Simulation summary

WC run on V₅MnFe₄ (space group #123), (001) plane strained biaxially by +3% finished: density of states within about 0.2 eV of the Fermi level = 1.166 states/eV per atom, spin polarisation near the Fermi level = 50.16 %, largest spin moment on one atom = 0.896 μB
HSE06+D3 run on Hf₂SnS₅Se (space group #156), (0001) plane strained biaxially by -1.5% finished: strain normal to the (0001) plane = 0.685 %
SevenNet-l3i5 (machine-learned potential) run on W₂Ir₃Pt₃ (space group #187) finished: volume = 15 Å³/atom
DFT-PBEsol run on RuPd₃Ge₂Si₂ (space group #99), (001) plane strained biaxially by -0.75% finished: strain normal to the (001) plane = 0.697 %
DFT (r2SCAN) run on W₆Cu₇ (space group #166) finished: formation energy = 0.3 eV/atom
hybrid DFT (HSE06) run on Ca₂AuO₂Cl (space group #166), (0001) plane strained biaxially by -2% finished: computed band gap = 3.9 eV
DFT-PBEsol run on Ta4Nb5 (space group P-3m1) finished: lowest optical phonon at the zone centre (negative if imaginary) = 63.77 cm⁻¹
DFT (LDA) run on Ba₂CuO₃ (space group #71), (001) plane strained biaxially by -0.8% finished: density of states within about 0.2 eV of the Fermi level = 0.119 states/eV per atom
DFT (LDA) run on CdGeAl2O5 (space group P3m1) (remark: doubtful: it includes the strain energy of another functional's geometry) finished: formation energy = -2.1 eV/atom
rev-vdW-DF2 run on VZrS₂Se₂ (space group #164), under 3 GPa pressure finished: lattice constant a = 3.470 Å, lattice constant c = 11.32 Å, density = 5.125 g/cm³, mean distance to the nearest neighbour = 2.516 Å, shortest distance from Zr to its first shell of neighbours = 2.529 Å, longest distance from Zr to its first shell of neighbours = 2.529 Å
hybrid DFT (HSE06) run on MgZn3S2Se2 (space group Pmm2), on the lattice of CdZn3S2Se2 finished: elastic Debye temperature = 306.2 K
MACE-MPA-0 (machine-learned potential) run on TaNb₂CN₂ (space group #164) finished: formation energy = -0.9 eV/atom
DFT-PBEsol run on B₇NP₆ (space group #119) finished: formation energy = -0.4 eV/atom
DFT (r2SCAN) run on BeHg₃SeTe₃ (space group #38), under 1 GPa pressure finished: median energy of the optical transitions = 3.248 eV
DFT (r2SCAN) run on CuZnGaSe₃ (space group #8), ordered, space group Cm, 57% unlike pairs finished: energy relative to the Cm order with 71% unlike pairs = 30.20 meV/atom
DFT (r2SCAN) run on bismuth dioxide (space group #136) finished: bulk modulus = 137 GPa